Simulation summary

Compound, System, Theory, Remark, Contrib. of named motion to band [%]
amorphous SiO2 with 4.1 OH/nm², "band of the symmetric Si-C stretch of CH3 bonded to Si (mixed with the motion of the slab's own bonds; one mode per cell) at the reacting site after the step O-H* + SiMe3(NMe2) → O-SiMe2(NMe2)* + CH4, computational cell 1.5 nm² in area", r2SCAN+rVV10, "one small patch, and a learned potential made the glass; noisy force constants; the product may have lower forms; less sure, as it couples to atoms that were held", 16